DFT results

Formula; System; Theory; Remark; Initial-state O 1s core-level binding energy shift relative to the O average in the defect-free film [eV]; ΔE_B(O 1s, initial state) with respect to the same site in the defect-free cell [eV]
a-InGaZnO4 (cooling rate 270 K/ps); "O atom (bonded to 1 In and 2 Ga; 2.20 Å from the defect) at an O vacancy (charge +2; the missing O was bonded to 2 In and 1 Zn; nearest metals Zn at 2.0 Å, In at 2.0 Å, In at 2.6 Å, Ga at 3.1 Å and Ga at 3.2 Å)"; r²SCAN; "not checked against measurements; a learned potential made the glass; without the cell's charged background, about 0.2 eV higher per unit of positive charge; with the core hole its sign may differ"; 0.44; 0.46